Simulation summary

* Mn3Ti8N12 (space group C2/m, no. 12): DFT-PBEsol ρ_calc 5.52 g/cc, E_compound − E_competing phases 48 meV atom⁻¹, density of states at the Fermi energy 0.35 per eV per atom
* CuNbO2(CO3) (space group Pccn, no. 56): r2SCAN+rVV10 ρ_calc 4.50 g/cc, E_compound − E_competing phases 52 meV atom⁻¹, cohesive energy (E_coh) 5.97 eV/atom
* Co4Ni7PdH (space group P4/mmm, no. 123): DFT-r2SCAN net magnetic moment μ 0.94 μB/atom
* YGe3N5 (space group P212121, no. 19): DFT-r2SCAN calculated E_gap 3.03 eV